{"compound": "YRu4Al8", "space_group": "No. 139", "method": "PET-OMat-S (machine-learned potential)", "bulk modulus B [GPa]": 135}
{"compound": "Ca2TiSnO6", "space_group": "No. 25", "method": "rigid-ion Morse (force field)", "remark": "doubtful: the cell is unstable against strain in DFT", "bulk modulus B [GPa]": 167}
{"compound": "LiAu3O2", "space_group": "No. 166", "method": "DFT-LDA", "bulk modulus B [GPa]": 117}
{"compound": "cubic SrTiO3", "space_group": "No. 221", "method": "DFT-LDA", "bulk modulus B [GPa]": 200, "experiment": "bulk modulus = 183 GPa (cubic, polycrystal, 293 K, isotropic average from single-crystal data)"}
{"compound": "ScZrVMn", "space_group": "No. 47", "method": "SevenNet-l3i5 (machine-learned potential)", "remark": "not the ground state", "bulk modulus B [GPa]": 107}
{"compound": "ordered Ge0.9Si0.1", "space_group": "No. 160", "method": "GFN1-xTB (tight binding)", "bulk modulus B [GPa]": 69}
{"compound": "InGa3Al2P6", "space_group": "P3m1", "method": "GFN1-xTB (tight binding)", "bulk modulus B [GPa]": 71}
{"compound": "Fe9NiPd2", "space_group": "No. 123", "method": "EAM (force field)", "remark": "doubtful: it relaxed to a cell whose proportions differ from the given one's by over 8%", "bulk modulus B [GPa]": 174}
{"compound": "ordered HgSe0.4Te0.6", "space_group": "No. 8", "method": "MACE-MPA-0+D3(BJ) (machine-learned potential)", "bulk modulus B [GPa]": 40}
{"compound": "Ru3Pt", "space_group": "Pm-3m", "method": "MACE-MPA-0 (machine-learned potential)", "bulk modulus B [GPa]": 322}
{"compound": "Sr2TiPbO6", "space_group": "No. 123", "method": "MACE-MPA-0 (machine-learned potential)", "bulk modulus B [GPa]": 131}
{"compound": "Cu2ZnHfO4", "space_group": "No. 164", "method": "MACE-MPA-0 (machine-learned potential)", "bulk modulus B [GPa]": 142}